Calculated properties

compound & system & method & remark & net Co growth per cycle (400 °C) [atoms/nm²] \\
\hline
thermal atomic layer deposition of Co on Co(0001) using cyclopentadienylcobalt dicarbonyl followed by H$_2$O & doses: 10 Pa for 2 s then 100 Pa for 10 s, with 5 s purges & a mean-field microkinetic model on RPBE//rev-vdW-DF2 (worse than guessing on published processes) & this model missed its lab check; the model has no sink for the precursor's carbon, so any that stays limits growth; self-limited growth, with solid C favoured & 1.7 \\